Q: What does r²SCAN+rVV10 give for C<sub>2</sub>H<sub>2</sub>N<sub>4</sub>O<sub>3</sub> [P2<sub>1</sub>/c]?
A: The electron effective mass m* is 6.80 mₑ.

Q: What does r2SCAN give for RuSr<sub>2</sub>RbO<sub>5</sub> [Immm]?
A: The EFG V<sub>zz</sub> (Rb) is 9.34 ×10²¹ V/m², the η of the EFG at Rb is 0.19, the size of the Rb NMR quadrupolar coupling C<sub>Q</sub> is 30.1 MHz, the highest Rb NQR frequency is 15.2 MHz, the EFG V<sub>zz</sub> (Sr) is 3.88 ×10²¹ V/m² and the η of the EFG at Sr is 0.46.